Calculated properties

1. Pd adatom on a freestanding 1T-phase PtSe2 monolayer: HSE06 (remark: such sites, shapes and spins missed their lab check) Pd atom height h relative to the outer atomic plane of the sheet at charge 0 1.46 Å, Bader charge of the Pd atom in charge state 0 0.06 e, total spin magnetisation (q = -1) 1 μB, d_min(Pd–Se) in charge state -1 2.55 Å, Pd atom height h relative to the outer atomic plane of the sheet at charge -1 1.57 Å, Bader charge of the Pd atom in charge state -1 -0.02 e